First-principles data

HfPt2Si [Cmcm] was studied in DFT-r2SCAN, where its net magnetic moment equals 0.0 μB per atom.
Within DFT-r2SCAN, Hf5ScN6 [C2/m] is found to have a net magnetic moment of 0.0 μB per atom.
NbTi2B4 [Immm] was studied in DFT-r2SCAN, where its net magnetic moment equals 0.0 μB per atom.
Cd2AsBr [I-42d] was studied in r2SCAN+rVV10, where its net magnetic moment equals 0.0 μB per atom.
Within DFT-r2SCAN, AlZnAsSe [R3m] is found to have a net magnetic moment of 0.0 μB per atom.
Within DFT-r2SCAN, InTi6Sb [Amm2] is found to have a net magnetic moment of 0.0 μB per atom.
Within r2SCAN+rVV10, La2SnTe [C2/c] is found to have a net magnetic moment of 0.0 μB per atom.
rock-salt SrO [Fm-3m] was studied in DFT-r2SCAN, where its net magnetic moment equals 0.0 μB per atom.
Within DFT-r2SCAN, rock-salt LaN is found to have a net magnetic moment of 0.0 μB per atom.
Within DFT-r2SCAN, W2InCuO8 [C2/c] is found to have a net magnetic moment of 0.0 μB per atom.
FeZr2 [I4/mcm] was studied in DFT-r2SCAN, where its net magnetic moment equals 0.5 μB per atom.
Nb4AlC3 [P63/mmc] was studied in DFT-r2SCAN, where its net magnetic moment equals 0.0 μB per atom.
Within DFT-r2SCAN, CuZrGeSi [P4/nmm] is found to have a net magnetic moment of 0.0 μB per atom.
Within r2SCAN+rVV10, VPa2S6 [P21/c] is found to have a net magnetic moment of 0.3 μB per atom.
Within DFT-r2SCAN, In7Pt3 [Im-3m] is found to have a net magnetic moment of 0.0 μB per atom.
Fe4ZrSi2 [Pnnm] was studied in DFT-r2SCAN, where its net magnetic moment equals 1.3 μB per atom.
Within DFT-r2SCAN, SmCrO4 [I41/amd] (remark: 4f moments left out; the magnetic order is undecided) is found to have a net magnetic moment of 0.2 μB per atom.
B20 NiSi [P213] was studied in DFT-r2SCAN, where its net magnetic moment equals 0.0 μB per atom.
Y6CN2 [C2/m] was studied in DFT-r2SCAN, where its net magnetic moment equals 0.0 μB per atom.
NiNdGe3 [Cmmm] was studied in DFT-r2SCAN (remark: 4f moments left out), where its net magnetic moment equals 0.0 μB per atom.
Fe4MnTi [P3m1] was studied in DFT-r2SCAN, where its net magnetic moment equals 2.0 μB per atom.
Heusler InAu2Sc was studied in DFT-r2SCAN, where its net magnetic moment equals 0.0 μB per atom.
Within DFT-r2SCAN, Zr5HfC5 [C2/m] is found to have a net magnetic moment of 0.0 μB per atom.
gamma-TiAl [P4/mmm] was studied in DFT-r2SCAN (remark: the magnetic order is undecided), where its net magnetic moment equals 0.0 μB per atom.